CoNiW2As4 (space group P-3m1); HSE06; average DOS within approximately ±0.2 eV of the Fermi level 0.262 states/eV per atom; G_H 108.2 GPa; Hill-averaged Young's modulus 273.3 GPa; c11 304.0 GPa; c12 122.0 GPa; c13 137.8 GPa
VPbO2 (space group R-3m); r2SCAN+SOC; net magnetic moment μ 0.46 μB per atom
GaAl2As3 (space group I-4m2); r2SCAN; minimum optical phonon frequency ω_min at the Γ point (imaginary modes negative) 90.70 cm⁻¹; directionally averaged lattice thermal conductivity κ_L at 300 K 44.34 W/(m K); lattice thermal conductivity perpendicular to the c axis at 300 K 48.52 W/(m K); isotropic average of the lattice thermal conductivity tensor at 300 K in the absence of isotopic disorder 44.97 W/(m K)
CoPtGe2Si2 (space group R-3m); PBEsol; minimum optical phonon frequency ω_min at the Γ point (imaginary modes negative) 74.38 cm⁻¹; phonon-limited in-plane resistivity ρ_ab at 300 K 16.13 μΩ cm; phonon-induced electrical resistivity in the c direction at 300 K 22.86 μΩ cm; electron-phonon coupling parameter 0.365; conduction-electron mean free path at 300 K 9.991 nm
Rb2SF4Cl2 (space group I4/mmm), on the lattice of Cs2SF4Cl2; HSE06; theoretical E_g 3.20 eV
GaAsO4 (space group Cmmm); HISS; theoretical E_g 4.43 eV
Co3Ni5 (space group P2/m); PET-OMat-S (machine-learned potential); formation energy 0.00 eV/atom
ordered In0.2Ga0.8As (space group I-4m2); PBEsol; minimum optical phonon frequency ω_min at the Γ point (imaginary modes negative) 47.56 cm⁻¹
ordered Hf5Zn0.5Cd0.5 (space group I4/mmm); r2SCAN+SOC; formation energy -0.01 eV/atom
BaTeSe2 (space group P4mm), +1% biaxial strain in the (001) plane; BEEF-vdW (remark: doubtful: the k-points may have missed a band edge, or a crossing of bands); average DOS within approximately ±0.2 eV of the Fermi level 0.055 states/eV per atom
CoNiAg (space group I4mm); PBEsol; net magnetic moment μ 0.76 μB per atom
KLiGeCl6 (space group F-43m); vdW-DF; V/N 26.0 Å³/atom
CdHg5Se3Te3 (space group P3m1); r2SCAN (remark: without LO-TO splitting); top zone-centre optical mode 168 cm⁻¹
RbFeSe2 (space group C2/c), +1.6% biaxial strain in the (010) plane, other dimensions held; HSE06; theoretical E_g 2.17 eV
Sr2MnMgO2Se2 (space group Cm); PBEsol; G_H 27.24 GPa; Hill-averaged Young's modulus 70.78 GPa; largest normal-mode wavenumber at the simulation cell's Brillouin-zone center 631.8 cm⁻¹; maximum site-projected spin moment 3.578 Bohr magnetons; VRH Poisson's ratio 0.299; polycrystalline longitudinal elastic wave velocity v_l 4.629 km/s
InAl3P2SbAs (space group Amm2); PET-MAD-S 1.6 (machine-learned potential); incompressibility 64 GPa
Ir5Si (space group Cmmm); HSE06 (remark: without LO-TO splitting); top zone-centre optical mode 267 cm⁻¹
ordered Mg0.5Cd0.25Zn0.25Te (space group P-4m2), +3% biaxial strain in the (110) plane, other dimensions held; PET-OMAD-S (machine-learned potential); energy difference ΔE with respect to the unstrained lattice 14.28 meV atom⁻¹; mean biaxial stress (tension positive) 2.227 GPa
AgZnSH (space group R-3m); LDA; theoretical smallest direct gap 1.741 eV
L12 TiPd3 (space group Pm-3m); r2SCAN; electrical resistivity at 300 K 12.9 μΩ cm
LaNiAuGa (space group R3m); rev-vdW-DF2 (remark: doubtful: it includes the strain energy of another functional's geometry); formation energy -0.57 eV/atom
Sr2Mg4Pt2SnPb (space group Amm2); PET-MAD-S 1.6 (machine-learned potential); formation energy -0.66 eV/atom
AuInS4 (space group C2/m); r2SCAN; formation energy -0.18 eV/atom
ordered Sn0.25Si0.75 (space group Cmcm); PET-OMAD-S (machine-learned potential); θ_D^el 363.5 K